Simulation summary

## an O vacancy near the interface of amorphous HfO2 on amorphous Al2O3, 3.0 Å into the amorphous HfO2 from interface 2, at a site bonded to 2 Hf
HISS results
remark: one site in one model; a lower structure may be missing; the same calculation in HSE06 missed its lab check
defect level (+2/+1) above E_V of a-HfO2: 4.35 eV

## hydrogenated amorphous silicon carbide (SiC:H) with 42% H (modelled as Si40C44H60), reaction Si-C + NH3 → Si-NH2 + H-C of one molecule with one Si-C bond, at one 1.9 Å bond picked as typical, with the attacked Si bonded to 4 C, and the leaving C to 2 H and 2 Si at angles of 106°, 108° and 109° to the bond
rev-vdW-DF2 on r2SCAN+rVV10 geometries results
remark: the same calculation in r2SCAN+rVV10 missed its lab check on reaction energies; the glass is a bond-switching model
reaction energy relative to the gas-phase molecule and the pristine glass (negative = exothermic): 1.77 eV

## Ru(tmm) adsorbed on Al-terminated RuAl(100), tmm: trimethylenemethane
RPBE//rev-vdW-DF2 results
remark: the same calculation in rev-vdW-DF2 missed its lab check
energy of formation from Ru(s), CH4(g) and H2(g): 4.80 eV

## Rh(111) surface reaction Cp + O → cyclo[CCHCHCHCH] + OH (all species adsorbed)
RPBE//rev-vdW-DF2 results
E_TS − E_IS, with the reactants adsorbed separately as the initial state: 1.77 eV